[GGA-PBEsol] Mn4NbSc (P4/mmm): formation energy per atom = 0.01 eV atom⁻¹
[PET-MAD-S 1.6 (machine-learned potential)] Pt2La3CaSi2 (P-1): formation energy per atom = -0.99 eV atom⁻¹
[r2SCAN+D3(BJ)] V2S5 (Pmmn): formation energy per atom = -0.66 eV atom⁻¹
[r²SCAN] AlNi2B2 (Cmmm) (remark: doubtful: it includes the strain energy of another functional's geometry): formation energy per atom = -0.22 eV atom⁻¹
[MACE-MPA-0 (machine-learned potential)] Al2ScInN4 (I-4m2): formation energy per atom = -0.91 eV atom⁻¹
[GGA-PBEsol] InGa2BP4 (R3m): formation energy per atom = -0.12 eV atom⁻¹
[GGA-PBEsol] NbBiO4 (P2/c): formation energy per atom = -2.23 eV atom⁻¹
[AM05] In2SbAs (P-6m2) (remark: doubtful: it includes the strain energy of another functional's geometry): formation energy per atom = 0.00 eV atom⁻¹